At the r²SCAN level, Pb solute at the Σ5(210)[001] STGB in fcc Al (one solute atom per 0.89 nm²) (remark: this method missed its lab check) shows a solute binding energy at the most stable site relative to a substitutional site in bulk Al, negative if bound of -1.27 eV.